Relaxed structures from a DFT study of Zn on Si's site next to interstitial Co in Si (Fd-3m)

They can include metastable forms and reference structures, such as a clean host or a free molecule. Learned potentials proposed many of the starting structures, and made any amorphous part.

A periodic cell (CoSi255Zn, charge -1, net moment 2 μB), relaxed in r2SCAN:
257
Lattice="-10.8885 10.8885 10.8885 10.8885 -10.8885 10.8885 10.8885 10.8885 -10.8885" pbc="T T T"
Si 10.89 8.168 -8.163
Si 8.166 10.888 -8.166
Si 9.526 6.808 -6.802
Si 6.803 9.527 -6.804
Si 6.807 14.963 -6.797
Si 10.889 5.445 -5.444
Si 8.166 8.168 -5.441
Si 5.441 10.887 -5.441
Si 8.167 13.605 -5.438
Si 5.442 16.327 -5.442
Si 4.085 4.081 -4.082
Si 14.972 4.086 -4.084
Si 6.803 6.806 -4.083
Si 12.252 6.806 -4.084
Si 9.529 9.527 -4.081
Si 6.804 12.247 -4.081
Si 16.331 2.725 -2.72
Si 8.165 5.444 -2.722
Si 13.598 5.432 -2.72
Si 5.44 8.168 -2.722
Si 10.891 8.165 -2.72
Si 8.167 10.89 -2.723
Si 5.441 13.608 -2.72
Si 2.746 16.357 -2.725
Si 4.083 1.361 -1.359
Si 9.525 1.359 -1.36
Si 14.97 1.362 -1.361
Si 6.805 4.082 -1.359
Si 12.241 4.075 -1.363
Si 4.079 6.805 -1.361
Si 9.527 6.804 -1.361
Si 14.953 6.787 -1.361
Si 6.803 9.533 -1.366
Si 4.075 12.248 -1.363
Si 1.401 15.012 -1.356
Si 6.803 14.97 -1.361
Si 1.359 20.414 -1.361
Si 5.445 0 0.004
Si 10.885 -0.001 0.003
Si 21.774 0 -0.002
Si 2.718 2.724 -0.002
Si 8.164 2.719 0.003
Si 13.604 2.72 0.002
Si 5.442 5.446 -0.002
Si 10.886 5.439 0.002
Si 16.328 5.442 0.005
Si 2.717 8.167 -0.001
Si 8.166 8.176 -0.009
Si 13.607 8.162 0.005
Si 5.44 10.889 -0.001
Si 2.722 13.61 0.005
Si 8.166 13.608 -0.002
Si -0.001 16.333 0.005
Si 6.803 6.821 1.346
Si 4.083 -1.361 1.365
Si 9.525 -1.359 1.369
Si 1.358 1.36 1.359
Si 6.807 1.359 1.369
Si 12.244 1.361 1.365
Si 17.693 1.362 1.363
Si -1.36 4.086 1.361
Si 4.081 4.083 1.36
Si 9.527 4.078 1.365
Si 14.969 4.079 1.363
Si 1.357 6.806 1.361
Si 12.245 6.803 1.363
Si 4.079 9.528 1.361
Si 9.527 9.527 1.363
Si 1.357 12.241 1.36
Si 6.803 12.249 1.361
Si 4.084 14.972 1.363
Si 1.361 17.695 1.363
Si -1.362 20.414 1.361
Si 5.445 -2.721 2.727
Si 2.719 0.004 2.72
Si 8.158 -0.008 2.738
Si 13.634 0.003 2.698
Si -0.001 2.723 2.721
Si 5.439 2.721 2.722
Si 10.882 2.716 2.74
Si 16.33 2.72 2.728
Si -2.724 5.432 2.735
Si 2.719 5.445 2.722
Si 13.609 5.443 2.723
Si 8.169 5.468 2.698
Si -0.007 8.173 2.714
Si 5.442 8.169 2.721
Si 10.886 8.164 2.728
Si 2.723 10.893 2.725
Si 8.165 10.888 2.723
Si -0.002 13.609 2.718
Si 5.446 13.612 2.726
Si -2.718 16.335 2.725
Si 2.722 16.333 2.725
Si 12.289 -1.365 4.043
Si 6.8 4.124 4.043
Si 4.083 -4.083 4.087
Si 9.518 -4.082 4.087
Si 14.972 -4.085 4.083
Si 1.365 -1.361 4.085
Si 6.8 -1.366 4.097
Si -1.36 1.36 4.084
Si 4.084 1.353 4.087
Si 9.518 1.352 4.104
Si 14.967 1.361 4.089
Si 1.362 4.081 4.086
Si 12.248 4.083 4.084
Si -1.36 6.806 4.081
Si 4.081 6.806 4.083
Si 9.527 6.801 4.089
Si 14.969 6.803 4.088
Si 1.358 9.528 4.079
Si 6.805 9.526 4.085
Si 12.241 9.529 4.092
Si -1.364 12.247 4.078
Si 4.085 12.249 4.086
Si 1.358 14.969 4.082
Si 10.887 -5.44 5.446
Si 13.61 -2.727 5.445
Si 10.916 -0.061 5.417
Si 0.003 0 5.446
Si 2.726 2.721 5.446
Si 8.104 2.75 5.416
Si -0.001 5.445 5.443
Si 5.439 5.444 5.445
Si -2.724 8.165 5.442
Si 2.718 8.168 5.443
Si 8.164 8.163 5.447
Si 13.604 8.164 5.446
Si -0.002 10.889 5.441
Si 5.446 10.888 5.447
Si -2.723 13.609 5.441
Si 2.723 13.612 5.445
Si -5.443 16.329 5.443
Si 5.451 -5.436 5.451
Si 2.73 -2.715 5.451
Si 8.184 -2.706 5.453
Si 5.46 0.018 5.453
Si 13.592 2.716 5.45
Si 10.882 5.426 5.45
Si 10.882 10.889 5.45
Si 9.524 -6.8 6.808
Si 6.806 -4.065 6.811
Si 12.246 -4.082 6.814
Si 4.101 -1.36 6.811
Si 14.964 -1.359 6.807
Si 9.539 -1.34 6.793
Si 1.366 1.359 6.808
Si 6.826 1.373 6.793
Si 12.229 1.352 6.815
Si -1.36 4.082 6.807
Si 4.084 4.08 6.814
Si 9.518 4.063 6.815
Si 14.967 4.078 6.805
Si -4.084 6.804 6.805
Si 1.358 6.808 6.806
Si 6.807 6.798 6.807
Si 12.244 6.801 6.805
Si -6.807 9.527 6.805
Si -1.363 9.527 6.804
Si 4.083 9.525 6.806
Si 9.525 9.526 6.808
Si -4.084 12.248 6.804
Si 1.36 12.248 6.804
Si 6.805 12.251 6.807
Si -1.363 14.971 6.804
Co 9.471 1.305 6.861
Si 10.879 -2.706 8.148
Si 5.46 2.714 8.148
Si 10.886 -8.163 8.166
Si 8.165 -5.435 8.168
Si 13.612 -5.447 8.162
Si 5.429 -2.737 8.194
Zn 8.088 -0.078 8.245
Si 2.731 -0.001 8.168
Si 13.594 -0.007 8.174
Si 0.003 2.72 8.166
Si 10.916 2.75 8.228
Si -2.723 5.444 8.167
Si 2.719 5.446 8.162
Si 8.158 5.428 8.174
Si -5.435 8.176 8.166
Si -0.003 8.168 8.167
Si 5.445 8.162 8.166
Si 10.885 8.163 8.168
Si -8.167 10.888 8.167
Si -2.722 10.89 8.166
Si 2.721 10.888 8.167
Si 8.167 10.889 8.165
Si -5.443 13.608 8.167
Si -0.006 13.605 8.166
Si 9.525 -9.526 9.528
Si 6.804 -6.801 9.528
Si 12.247 -6.801 9.527
Si 9.521 -4.065 9.526
Si 1.365 -1.361 9.528
Si 12.235 -1.366 9.532
Si -1.36 1.359 9.528
Si 4.101 1.355 9.526
Si 9.539 1.373 9.506
Si 1.365 4.081 9.527
Si 6.8 4.069 9.532
Si -6.79 6.821 9.529
Si -1.362 6.806 9.53
Si 4.083 6.802 9.527
Si 9.525 6.798 9.525
Si -4.079 9.533 9.53
Si 1.359 9.527 9.529
Si 6.81 9.525 9.523
Si 6.767 -1.399 9.565
Si 8.164 -8.163 10.89
Si 10.881 -5.435 10.882
Si 8.138 -2.737 10.904
Si 0.002 -0.001 10.89
Si 5.429 -0.028 10.904
Si 10.879 0.018 10.873
Si 2.73 2.715 10.882
Si 8.184 2.714 10.873
Si -5.443 5.446 10.891
Si 0.001 5.441 10.887
Si 5.445 5.439 10.888
Si -8.166 8.169 10.891
Si -2.722 8.168 10.893
Si 2.723 8.164 10.887
Si 8.166 8.162 10.887
Si 5.453 10.889 10.879
Si 9.521 -1.36 12.232
Si 1.363 1.362 12.249
Si 6.806 1.355 12.232
Si -1.362 4.081 12.247
Si 4.083 4.079 12.249
Si 9.518 4.08 12.249
Si 1.361 6.803 12.249
Si 6.805 6.802 12.25
Si 4.098 9.526 12.234
Si 6.805 -4.102 12.268
Si 4.064 -1.36 12.268
Si -4.083 6.805 12.253
Si 5.439 -2.727 13.613
Si 2.709 -0.002 13.623
Si 8.165 -0.001 13.601
Si 0 2.722 13.61
Si 5.451 2.715 13.602
Si -2.718 5.442 13.609
Si 2.722 5.441 13.61
Si -0.001 8.162 13.611
Si 5.446 8.164 13.609
Si 6.805 -1.361 14.967
Si -1.363 1.363 14.973
Si 4.083 1.362 14.969
Si -4.083 4.087 14.974
Si 1.358 4.085 14.974
Si 6.805 4.081 14.968
Si 5.443 -0.001 16.33
Si -2.723 2.726 16.335
Si 2.723 2.722 16.332
Si 1.36 1.363 17.695
